Simulation summary

## LaSi₂NbO₈ (space group I4̄m2)
PBEsol results
remark: doubtful
electron band mass: 3.07 m_e

## Cd₃SeTe₂ (space group Imm2), (010) biaxial strain, ε∥ = +1.5%, ε⊥ = 0
r²SCAN+rVV10 results
electron band mass: 0.08 m_e

## ReO3-type WO₃, (110) biaxial strain, ε∥ = +1.5%, ε⊥ = 0
rVV10 results
remark: doubtful
electron band mass: 0.25 m_e
experiment: unstrained WO3 (P21/c): electron mass = 0.9 m_e (298 K, approximate value)

## ZrTiO₄ (space group Pnc2)
WC results
electron band mass: 2.55 m_e

## α-SnSe (space group Pnma), +2.25% [010] uniaxial strain
LDA (VWN) results
electron band mass: 0.13 m_e

## Sn₆MgZnO₈, freestanding sheet
WC results
electron band mass: 0.53 m_e

## YInOSe (space group R3m)
PBEsol results
electron band mass: 0.55 m_e

## Sc2InAlN4 (space group Pmmm), +1.5% biaxial strain in the (001) plane
PBEsol results
electron band mass: 0.27 m_e

## Pb2ZrTiO6 (space group P4/mmm), on the lattice of Ba2ZrTiO6
PBE results
remark: doubtful
electron band mass: 0.28 m_e

## PbZnI₄ (space group P3m1), constrained to the PbCdI₄ lattice
PBEsol+D3 results
electron band mass: 0.48 m_e

## GeSiO₄ (space group P321), (0001) biaxial strain, ε = -1%
r²SCAN results
electron band mass: 0.57 m_e

## Zn₈S₇Se (space group P3m1)
vdW-DF2 results
electron band mass: 0.13 m_e

## CaMnO3 (space group R-3)
PBEsol results
remark: doubtful
electron band mass: 6.02 m_e

## MgSiAs2O8 (space group Amm2)
r²SCAN results
electron band mass: 0.41 m_e

## SrCaTi2O6 (space group I-42m)
PBEsol results
remark: doubtful
electron band mass: 0.80 m_e

## HfNF (space group F4̄3m)
PBEsol results
electron band mass: 1.05 m_e

## BeZnS₂ (space group P3m1)
PBEsol results
electron band mass: 0.46 m_e

## rutile TiO2 (space group P42/mnm)
r²SCAN results
remark: doubtful
electron band mass: 0.86 m_e
experiment: TiO2 (anatase, I41/amd): electron mass = 1 m_e (approximate)

## GeSi2O6 (space group C222)
PBEsol+D3(BJ) results
electron band mass: 0.59 m_e

## TiSi₂C₃ (space group Cmc2₁)
GLLB-SC results
electron band mass: 0.59 m_e

## MgZn₃Se₂Te₂ (space group P3m1), (0001) biaxial strain, ε = +0.8%
PBEsol results
electron band mass: 0.13 m_e

## NaLi₇O₄ (space group Cm)
WC results
electron band mass: 0.65 m_e

## Ag₂GaAlO₄ (space group C2/m), at 5 gigapascals
mBJ results
electron band mass: 0.38 m_e

## Sn₃Ge₅S₄Se₄, freestanding sheet, biaxial strain ε∥ = +3%
PBEsol results
remark: doubtful
electron band mass: 0.21 m_e

## Sn2Ge2Se5S3, sheet, -2.4% biaxial strain in its plane
PBEsol results
remark: doubtful: the gap is so narrow that the bands may be inverted
electron band mass: 0.37 m_e

## HfTi₃O₈ (space group Cmmm), (100) biaxial strain, ε = -1.5%
r²SCAN results
electron band mass: 0.86 m_e

## W₂Se₃S, freestanding sheet, biaxial strain ε∥ = +1.2%
PBE results
electron band mass: 0.32 m_e

## Al₃B₂P₂As₃ (space group R3m)
AM05 results
electron band mass: 0.37 m_e

## wurtzite AlP (space group P6₃mc), constrained to the GaP lattice
PBE results
electron band mass: 0.33 m_e

## Sn₃Ge₃N₈ (space group Pm), (001) biaxial strain, ε = +2.25%
LDA results
electron band mass: 0.15 m_e

## InGaAlAs₃ (space group Imm2)
r²SCAN results
electron band mass: 0.07 m_e

## SrAl2ZrO6 (space group P4/mmm)
PBEsol results
electron band mass: 0.59 m_e